{"compound": "Ni4BP", "space_group": "#123", "method": "r2SCAN", "states at the Fermi level per eV per atom of its element (Ni 3d)": 0.51, "states at the Fermi level per eV per atom of its element (B 2p)": 0.20, "states at the Fermi level per eV per atom of its element (P 3p)": 0.45}
{"compound": "SrLa5Ag6", "space_group": "Cmmm", "method": "r2SCAN", "states at the Fermi level per eV per atom of its element (Sr 4d)": 0.61, "states at the Fermi level per eV per atom of its element (La 5d)": 1.08, "states at the Fermi level per eV per atom of its element (La 4f)": 0.13, "states at the Fermi level per eV per atom of its element (Ag 4d)": 0.065}
{"compound": "Rb2Cr3MoF12", "space_group": "C2/m", "method": "r2SCAN+U", "states at the Fermi level per eV per atom of its element (Cr 3d)": 0.24, "states at the Fermi level per eV per atom of its element (Mo 4d)": 0.017, "states at the Fermi level per eV per atom of its element (F 2p)": 0.013}
{"compound": "LaNi2P2", "space_group": "#129", "method": "r2SCAN", "states at the Fermi level per eV per atom of its element (La 5d)": 0.26, "states at the Fermi level per eV per atom of its element (La 4f)": 0.071, "states at the Fermi level per eV per atom of its element (Ni 3d)": 0.52, "states at the Fermi level per eV per atom of its element (P 3p)": 0.25}
{"compound": "Sr2Zn7In", "space_group": "#115", "method": "r2SCAN", "states at the Fermi level per eV per atom of its element (Sr 4d)": 0.83, "states at the Fermi level per eV per atom of its element (Zn 3d)": 0.008, "states at the Fermi level per eV per atom of its element (In 5s)": 0.048, "states at the Fermi level per eV per atom of its element (In 5p)": 0.54}
{"compound": "Zr2TeSe2", "space_group": "#15", "method": "r2SCAN", "states at the Fermi level per eV per atom of its element (Zr 4d)": 1.14, "states at the Fermi level per eV per atom of its element (Te 5s)": 0.003, "states at the Fermi level per eV per atom of its element (Te 5p)": 0.18, "states at the Fermi level per eV per atom of its element (Se 4p)": 0.13}
{"compound": "Ca3Au9Al2", "space_group": "#71", "method": "r2SCAN", "states at the Fermi level per eV per atom of its element (Ca 3d)": 0.25, "states at the Fermi level per eV per atom of its element (Au 5d)": 0.061, "states at the Fermi level per eV per atom of its element (Al 3p)": 0.43}
{"compound": "Sc4ZrPd", "space_group": "#123", "method": "r2SCAN", "states at the Fermi level per eV per atom of its element (Sc 3d)": 0.78, "states at the Fermi level per eV per atom of its element (Zr 4d)": 1.29, "states at the Fermi level per eV per atom of its element (Pd 4d)": 0.15}
{"compound": "VSeS", "space_group": "R-3m", "method": "r2SCAN+rVV10", "states at the Fermi level per eV per atom of its element (V 3d)": 0.76, "states at the Fermi level per eV per atom of its element (Se 4p)": 0.12, "states at the Fermi level per eV per atom of its element (S 3p)": 0.073}
{"compound": "LaYAsTe", "space_group": "#160", "method": "r2SCAN+rVV10", "states at the Fermi level per eV per atom of its element (La 5d)": 0.71, "states at the Fermi level per eV per atom of its element (La 4f)": 0.11, "states at the Fermi level per eV per atom of its element (Y 4d)": 0.59, "states at the Fermi level per eV per atom of its element (As 4s)": 0.003, "states at the Fermi level per eV per atom of its element (As 4p)": 0.066, "states at the Fermi level per eV per atom of its element (Te 5s)": 0.003}
{"compound": "CuMnCrS4", "space_group": "#74", "method": "r2SCAN", "states at the Fermi level per eV per atom of its element (Cu 3d)": 0.23, "states at the Fermi level per eV per atom of its element (Mn 3d)": 0.20, "states at the Fermi level per eV per atom of its element (Cr 3d)": 0.064, "states at the Fermi level per eV per atom of its element (S 3p)": 0.20}
{"compound": "CaPt2Ga4", "space_group": "#62", "method": "r2SCAN", "states at the Fermi level per eV per atom of its element (Ca 3d)": 0.33, "states at the Fermi level per eV per atom of its element (Pt 5d)": 0.22, "states at the Fermi level per eV per atom of its element (Ga 4s)": 0.071, "states at the Fermi level per eV per atom of its element (Ga 4p)": 0.34}
{"compound": "La3Ag3Ga", "space_group": "#12", "method": "r2SCAN", "states at the Fermi level per eV per atom of its element (La 5d)": 1.15, "states at the Fermi level per eV per atom of its element (La 4f)": 0.13, "states at the Fermi level per eV per atom of its element (Ag 4d)": 0.058, "states at the Fermi level per eV per atom of its element (Ga 4s)": 0.032, "states at the Fermi level per eV per atom of its element (Ga 4p)": 1.14}
{"compound": "YRhAs", "space_group": "#11", "method": "r2SCAN", "states at the Fermi level per eV per atom of its element (Y 4d)": 0.43, "states at the Fermi level per eV per atom of its element (Rh 4d)": 0.89, "states at the Fermi level per eV per atom of its element (As 4s)": 0.014, "states at the Fermi level per eV per atom of its element (As 4p)": 0.35}
{"compound": "HfTiNb", "space_group": "#12", "method": "r2SCAN", "states at the Fermi level per eV per atom of its element (Hf 5d)": 0.78, "states at the Fermi level per eV per atom of its element (Ti 3d)": 1.15, "states at the Fermi level per eV per atom of its element (Nb 4d)": 0.84}
{"compound": "Pd2AgAu9", "space_group": "P4/mmm", "method": "r2SCAN", "states at the Fermi level per eV per atom of its element (Pd 4d)": 0.26, "states at the Fermi level per eV per atom of its element (Ag 4d)": 0.036, "states at the Fermi level per eV per atom of its element (Au 5d)": 0.14}
{"compound": "YTiGe4", "space_group": "Amm2", "method": "r2SCAN", "states at the Fermi level per eV per atom of its element (Y 4d)": 0.42, "states at the Fermi level per eV per atom of its element (Ti 3d)": 0.60, "states at the Fermi level per eV per atom of its element (Ge 4s)": 0.016, "states at the Fermi level per eV per atom of its element (Ge 4p)": 0.17}
{"compound": "Pd12Ag6Se", "space_group": "#148", "method": "r2SCAN", "states at the Fermi level per eV per atom of its element (Pd 4d)": 1.00, "states at the Fermi level per eV per atom of its element (Ag 4d)": 0.091, "states at the Fermi level per eV per atom of its element (Se 4p)": 0.65}
{"compound": "AgAuBi", "space_group": "#129", "method": "r2SCAN", "states at the Fermi level per eV per atom of its element (Ag 4d)": 0.056, "states at the Fermi level per eV per atom of its element (Au 5d)": 0.097, "states at the Fermi level per eV per atom of its element (Bi 6s)": 0.022, "states at the Fermi level per eV per atom of its element (Bi 6p)": 0.68}
{"compound": "Y2Ru2Sn", "space_group": "#71", "method": "r2SCAN", "states at the Fermi level per eV per atom of its element (Y 4d)": 0.50, "states at the Fermi level per eV per atom of its element (Ru 4d)": 0.78, "states at the Fermi level per eV per atom of its element (Sn 5s)": 0.024, "states at the Fermi level per eV per atom of its element (Sn 5p)": 0.44}
{"compound": "Sc3MnNi8", "space_group": "#160", "method": "r2SCAN", "states at the Fermi level per eV per atom of its element (Sc 3d)": 0.38, "states at the Fermi level per eV per atom of its element (Mn 3d)": 0.27, "states at the Fermi level per eV per atom of its element (Ni 3d)": 0.55}
{"compound": "Hf2Ni2Sn", "space_group": "#65", "method": "r2SCAN", "states at the Fermi level per eV per atom of its element (Hf 5d)": 0.64, "states at the Fermi level per eV per atom of its element (Ni 3d)": 0.30, "states at the Fermi level per eV per atom of its element (Sn 5s)": 0.038, "states at the Fermi level per eV per atom of its element (Sn 5p)": 0.24}
{"compound": "Ni6GeS2", "space_group": "I4mm", "method": "r2SCAN", "states at the Fermi level per eV per atom of its element (Ni 3d)": 0.54, "states at the Fermi level per eV per atom of its element (Ge 4s)": 0.012, "states at the Fermi level per eV per atom of its element (Ge 4p)": 0.24, "states at the Fermi level per eV per atom of its element (S 3p)": 0.32}
{"compound": "Ba2Sr6Mg", "space_group": "#187", "method": "r2SCAN", "states at the Fermi level per eV per atom of its element (Ba 5d)": 0.57, "states at the Fermi level per eV per atom of its element (Sr 4d)": 0.46}